Computed values

| Formula | Case | Theory | ²⁷Al quadrupolar coupling constant [MHz] | net spin within the atom's Voronoi cell [electrons] |
|---|---|---|---|---|
| θ-Al2O3 | H-vacancy pair (H(i)–V(Al)), charge 0, spin 1, on the Al site with 4 O at a mean 1.77 Å, about C1 symmetry, nucleus: Al with 6 O at 1.85 to 2.02 Å, 1.9 Å from the atom with the most spin, mean of 2 alike | DD-PBE0 on HSE06 geometries | 3.54 | -0.005 |
| wurtzite AlN | N-Y pair (N(i)–Y(Al)), charge +1, spin 1, about C1 symmetry, nucleus: Al with 4 N at 1.81 to 1.86 Å, 1.81 Å from the atom with the most spin | r²SCAN on HSE06 geometries | 11.4 | 0.028 |